DFT results

According to rev-vdW-DF2//r2SCAN+rVV10, the etch step F(g) → F (on its neighbour Si), with the surface's Si-Si parted (the first reaction of F• near the Si-Si dimer bond of (*O)(*Si)(*SiF)SiF; O inserted in one of its back bonds) on Si(100)-(2×1), with one F on each dimer atom (1.18 nm² cell) (remark: not checked against measurements; its electronic state is in doubt) has a reaction energy (from the separated reactants to the product) of -3.87 eV.

At the HSE06 on r2SCAN geometries level, an O atom (neighbours Ga at 1.84 Å (which has 4 O), Zn at 1.94 Å (4 O), Zn at 1.98 Å (3 O), Zn at 2.30 Å (4 O); 2.55 Å from the defect) at interstitial H (charge -1; as H on metal; nearest metals Zn at 1.7 Å, Zn at 1.7 Å, Ga at 2.9 Å, Zn at 3.1 Å and Ga at 3.4 Å) in amorphous indium gallium zinc oxide with an atomic ratio of In:Ga:Zn = 1:3:6 (remark: such values missed their lab check; a learned potential made the glass; usually not the lowest form at this charge) shows a quadrupole coupling C_Q of ¹⁷O of -3.26 MHz and a field-gradient asymmetry η of 0.89.

According to harmonic transition-state theory on r2SCAN+rVV10//rev-vdW-DF2, Rh(CH2CHCH2)(CO)2* → Rh(CH2CHCH)(CO)2* + H* on the Si-terminated MnP-type RhSi(011) surface (b < a < c setting) with 12.6 Si nm⁻² preadsorbed (1.58 nm² of surface per periodic cell) (remark: the same calculation in rev-vdW-DF2 missed its lab check on clean surfaces' barriers; an adsorbed state may be short-lived; the surface itself rearranges; the search may have missed a lower arrangement of the layer; may be too fast, as any rise to the separated fragments isn't counted) has a log10 of the forward rate constant in s⁻¹ (200 °C) of 2.0, a log10 of the forward rate constant in s⁻¹ (300 °C) of 3.9 and a log10 of the forward rate constant in s⁻¹ (400 °C) of 5.3.

According to TASK on r2SCAN geometries, InAs (F-43m) with Ti on 3.12% of the In sites (5.6×10²⁰ cm⁻³) (periodic array of neutral dopants, at the undoped r2SCAN+rVV10 lattice, site symmetry -42m, no spin-orbit coupling) (remark: not checked against measurements; another form is close in energy, and other methods may prefer it) has a shift of the valence band edge on doping (aligned at the host's cores) of -0.094 eV, a spectral weight kept by the valence band edge of 90 %, a share of the valence band edge on Ti of 3.4 %, a spin splitting of the valence band edge (minority minus majority) of 0.026 eV, a shift of the conduction band edge on doping (aligned at the host's cores) of 0.102 eV and a spectral weight kept by the conduction band edge of 95 %.